Simulation summary

At the r2SCAN+rVV10//rev-vdW-DF2 level, scission of surface-bound SiH3N(CH3)2 into surface-bound N(CH3)2 and SiH3 on Mo(110) (remark: the same calculation in rev-vdW-DF2 missed its lab check; it probably has a faster way to split) shows an energy barrier for the surface reaction from the adsorbed initial state of 0.53 eV and an E_a,app (from the gas-phase reactant) of -2.81 eV.

According to ωB97M-V//ωB97X-D3(BJ), gaseous InHF2 (name: difluorohydridoindium) has a contribution of fluorine 2p atomic orbitals to the molecular orbital that loses an electron on vertical ionization of 57 %, a contribution of hydrogen 1s atomic orbitals to the molecular orbital that loses an electron on vertical ionization of 30 %, a contribution of indium 5s atomic orbitals to the molecular orbital that loses an electron on vertical ionization of 5 % and an RMS radius of the vertically ionized orbital of 1.9 Å.

At the harmonic transition-state theory on RPBE//rev-vdW-DF2 level, SiHN(C(CH3)(NCH3))(CH3)_ad → Me-amd_ad + SiH_ad at the (011) surface of IrSi (Si-terminated, axis convention b < a < c) (Me-amd: N,N'-dimethylacetamidinate) (remark: the saddle has no imaginary mode on a rigid slab) shows a 200 °C forward rate constant, log10(k/s⁻¹) of 3.9, a 300 °C forward rate constant, log10(k/s⁻¹) of 5.3, a 400 °C forward rate constant, log10(k/s⁻¹) of 6.4 and a common logarithm of the rate constant of the back reaction in s⁻¹ per site, at 300 °C and unit coverages of 6.4.

At the ωB97M-V//r2SCAN+rVV10 level, the reaction CH3* + H* → CH4(g) (recombinative desorption) at two bonded surface atoms (Si-CH3 and C-H) on otherwise H-covered 4H-SiC(11-20) (1.07 nm² cell) (remark: not checked against measurements) shows an energy change of reaction, final state = separated products of 2.88 eV, a ΔE(ads. products), pre-desorption reaction energy of 2.65 eV and a desorption energy of the volatile product of 0.23 eV.

According to LDA, wurtzite AlN with Mg on 8.33% of the cation sites and Si on 8.33% of the cation sites ((0001) film at -3% biaxial strain, one quasi-random Al40Mg4Si4N48 cell) (remark: not checked against measurements) has a clamped static relative permittivity perpendicular to the c axis of 7.85 and a static k value along c at fixed strain of 9.20.

At the HSE06 ΔSCF on r2SCAN+rVV10 geometries level, an O atom (in a molecule with no bond to the surface; bonded to C; accepting 2 H bonds from O) of intact adsorbed HCOOH on hydroxylated α-cristobalite SiO2(101) (single silanols, 4.9 OH/nm²) (areal coverage of 0.61 per square nanometer) (remark: its lab check passed, but had no case like this) shows a BE(O 1s) relative to E_vac of the surface prior to adsorption (single-line experimental calibration) of 538.71 eV and a ΔBE(O 1s) vs. the substrate peak of 0.76 eV.

At the rev-vdW-DF2 level, an adlayer of EtCp on Ni(111) (surface cell area 0.85 nm²) (remark: not checked against measurements) shows an E_f per adsorbate at 1.2 nm⁻² (average, referenced to CH4(g) and H2(g)) of 5.20 eV, an E_f per adsorbate at 2.4 nm⁻² (average, referenced to CH4(g) and H2(g)) of 5.41 eV and an E_f per adsorbate at 3.5 nm⁻² (average, referenced to CH4(g) and H2(g)) of 5.98 eV.

At the rev-vdW-DF2 level, the TiSi(210) surface reaction CH3* → CH2* + H* (Si-terminated slab, cell edges b < c < a) (remark: this method missed its lab check) shows an energy barrier for the surface reaction from the adsorbed initial state of 0.87 eV.

At the LAK on r2SCAN geometries level, an H atom (of a hydroxyl; nearest O at 0.993 and 1.68 Å; its O has In at 2.15 Å (which has 6 O), In at 2.18 Å (6 O), In at 2.54 Å (6 O)) at interstitial H (charge +1; as a hydroxyl; nearest metals In at 2.6 Å, Zn at 2.6 Å, In at 2.7 Å, In at 2.9 Å and In at 3.0 Å) in amorphous InZnO_x (In/Zn = 1/1) (remark: such values missed their lab check, which had only other elements; a learned potential made the glass; includes a lasting rearrangement of the glass) shows a ²H QCC (C_Q) of 0.206 MHz and a quadrupole asymmetry parameter η of 0.06.

According to detailed balance with unit sticking on optB88-vdW//rev-vdW-DF2, O2(ads) on NiSi2(111) with Si termination (remark: the same calculation in rev-vdW-DF2 missed its lab check on binding energies; some starts fell apart, so it may be short-lived) has a common logarithm of the desorption rate coefficient k_des in s⁻¹ at 200 °C of -6.1, a common logarithm of the desorption rate coefficient k_des in s⁻¹ at 300 °C of -2.4 and a common logarithm of the desorption rate coefficient k_des in s⁻¹ at 400 °C of 0.2.

At the B2GP-PLYP-D3(BJ)//ωB97X-D3(BJ) level, the gas-phase dissociative electron attachment e⁻ + InMe2(OAc) → InMe2 + OAc⁻ (remark: not checked against measurements) shows an E_th (thermochemical, 0 K) of 1.40 eV.

At the rev-vdW-DF2 level, Al(CH3CH(CH2)CH3)(CH3) adsorbate on Al3Ti(110) with Al termination (remark: some starts fell apart, so it may be short-lived) shows a net Bader charge of the adsorbate of -0.09 e, a work function change upon adsorption at one adsorbate per 1.4 nm² of 0.02 eV and a maximum harmonic vibrational wavenumber of the adsorbate of 3000 cm⁻¹.

According to transition-state theory on rev-vdW-DF2//r2SCAN+rVV10, H2O adsorbed on a full inhibitor layer of trimethoxy(propyl)silane (bound by Si(nPr)(OMe)3 + H* → SiC5H13O2* + CH4O; 1.6 per nm²) on a-Ta2O5 with a surface OH coverage of 4.7 per nm² (1.27 nm² supercell) (remark: r2SCAN+rVV10 missed its lab check on layers' densities and losses; one patch of a glass that a learned potential made; the slab has a lower form) has an Arrhenius activation energy for molecular desorption (250 °C) of 0.40 eV, a base-10 logarithm of the rate constant for desorption of the intact molecule in s⁻¹ at 150 °C of 10.7, a base-10 logarithm of the rate constant for desorption of the intact molecule in s⁻¹ at 250 °C of 11.7, a base-10 logarithm of the rate constant for desorption of the intact molecule in s⁻¹ at 350 °C of 12.3 and a base-10 logarithm of the rate constant for desorption of the intact molecule in s⁻¹ at 450 °C of 12.7.

According to GGA-PBEsol, O randomly substituted for N in tantalum nitride (TaN) in Fm-3m, cubic (defect-to-lattice-site ratio 2.9:100, corresponding to 6% of the nitrogen positions) (remark: the perfect host distorts too) has a typical nearest-neighbor distance d(O–O) of 4.31 Å, a typical interatomic distance from oxygen to the closest nitrogen atom of 2.67 Å, a typical interatomic distance from oxygen to the closest tantalum atom of 2.09 Å, a typical nearest-neighbor distance d(N–N) of 2.85 Å, a typical interatomic distance from nitrogen to the closest tantalum atom of 2.16 Å and a typical nearest-neighbor distance d(Ta–Ta) of 2.87 Å.

According to HSE06 (partly with r2SCAN force constants) + T-matrix and Boltzmann transport, a Hf_Zn center in indium gallium zinc oxide (ZnInGaO4) in R3m, rhombohedral (ordered cell, q = +2, no phonon-electron scattering, n_def = 1e20 cm⁻³, isotropic average) (remark: the same calculation in r2SCAN missed its lab check on dopants that give free carriers; the real, disordered material conducts heat much less well) has a κ_L (300 K, defect mass perturbation only) of 19.8 W m⁻¹ K⁻¹.

According to LAK on r2SCAN geometries, a Ga atom (neighbours O at 1.81, 1.81, 1.84 and 1.92 Å; nearest metal Zn at 2.90 Å; 3.27 Å from the defect) at an O vacancy (charge +1; the missing O was bonded to 1 Ga and 2 Zn; nearest metals Ga at 1.6 Å, Zn at 1.6 Å, Zn at 2.5 Å, Ga at 3.3 Å and Ga at 3.3 Å) in amorphous GaZnO_x (Ga/Zn = 1/1) (remark: a learned potential made the glass; this form is never the stable one in HSE06) has a spin-up minus spin-down s-electron count in the atomic PAW sphere of 0.002 electrons, a spin-up minus spin-down p occupancy of the atom's PAW sphere of 0.003 electrons and a d contribution to the atomic spin moment inside the PAW sphere of 0.002 electrons.